Calculated properties

CsSr₂ReO₆ in #85 was studied in HSE06 hybrid DFT, where its theoretical least direct gap equals 3.12 eV. KIr₂Ga₂ in #139 was studied in r2SCAN meta-GGA, where its density equals 9.79 g/cm³, its cohesive energy equals 4.36 eV/atom and its states at Fermi level equals 0.379 per eV per atom. Within HSEsol, BaYCuTe₃ in #63 is found to have a magnetic moment of 0.0 μB per atom. CaMnGe in #38 was studied in r2SCAN meta-GGA, where its magnetic moment equals 0.0 μB per atom. Cu₂FeCrO₄ in #166 was studied in r²SCAN+U, where its magnetic moment equals 0.2 μB per atom. LiPtRhF₆ in #163 was studied in r2SCAN meta-GGA, where its volume equals 12 Å³ per atom. Within r²SCAN+rVV10, defect chalcopyrite zinc thiogallate in #82 is found to have a formation energy of -0.9 eV per atom. Within r²SCAN+U, Fe₃CrO₆ in #2 is found to have a volume of 10 Å³ per atom. Mg2Si in Pnma was studied in DFT (PBE), where its density equals 2.14 g/cm³, its energy above competing phases equals 55 meV/atom, its cohesive energy equals 2.62 eV/atom and its states at Fermi level equals 0.20 per eV per atom. Experimentally, Mg2Si (Fm-3m) has a density of 1.99 g/cm³ (300 K). Ti₂SF in #194 was studied in DFT (PBE), where its density equals 4.42 g/cm³, its energy above competing phases equals 527 meV/atom, its cohesive energy equals 5.08 eV/atom and its states at Fermi level equals 0.79 per eV per atom. Li₂Lu₂FeO₅ in #11 was studied in r²SCAN+U, where its magnetic moment equals 0.0 μB per atom. MnFeCo2As2 in P21/m was studied in DFT (PBE), where its theoretical band gap equals 0.0 eV. Within HSE06 hybrid DFT, Na2ZnS2 in P-4m2 is found to have a theoretical band gap of 2.9 eV. Within r2SCAN meta-GGA, BaLaAlO₄ in #107 is found to have a magnetic moment of 0.0 μB per atom. Within r²SCAN+U, Mn₂V₃O₈ in #148 is found to have a formation energy of -2.3 eV per atom. Within r²SCAN+D4, bismuth antimonide in #36 is found to have a theoretical excess of a free layer's least direct gap over its band gap of 0.15 eV, a depth of a free layer's highest filled level below the vacuum's of 4.21 eV, a step in the vacuum level across a free layer of 0.00 eV, a theoretical excess of a free layer's band gap over the crystal's of 0.14 eV and a net moment of a free layer of 0 μB per nm². Within r2SCAN meta-GGA, LiTmF₄ in #11 (remark: 4f levels left out) is found to have a theoretical least direct gap of 8.96 eV. SbNH₃Cl₇ in #1 (species: HCl, start: crystal) was studied in r²SCAN+D4, where its mass that it can give off as HCl equals 28.3 %. Within HSE06 hybrid DFT, perovskite potassium copper fluoride in #140 is found to have a band gap by HSE06 of 4.43 eV. Within HSE06 hybrid DFT, MgBeH₄ in #63 is found to have a volume of 9 Å³ per atom. SrZnF4 in I41/a was studied in G₀W₀@r²SCAN (with r²SCAN's spin-orbit coupling added), where its theoretical least direct gap by G0W0 with spin-orbit coupling equals 9.68 eV and its theoretical excess of the least direct gap over the band gap by G0W0 with spin-orbit coupling equals 0.00 eV. Within DFT (PBE), Eu₄O₃Br₂ in #164 is found to have a volume of 22 Å³ per atom. Within r2SCAN meta-GGA, GdMgPd₂ in #225 is found to have a largest atomic moment of 7.06 μB, a magnetisation of 0.00 T, a size of the spin polarisation at Fermi level of 0.0 % and a lead of parallel spins over the best other order of -6 meV per magnetic atom. Within r²SCANh, MgSnP2 in Cmmm is found to have a volume of 26 Å³ per atom.